Simulation summary

Task: estimate the PBEsol on HSE06 geometries result for interstitial Na in alpha-quartz SiO2 (P3221) (charge 0, spin 1/2, about C1 symmetry, nucleus: O with 2 Si at 1.60 to 1.61 Å, 3.75 Å from the atom with the most spin) (remark: this charge is never the stable one).
Answer: ¹⁷O isotropic hyperfine coupling constant -14.0 MHz, anisotropic ¹⁷O hyperfine coupling constant b (A∥ = a + 2b) -0.81 MHz, ¹⁷O quadrupolar coupling constant CQ -5.19 MHz and atomic spin population (Voronoi partitioning) 0.027 electrons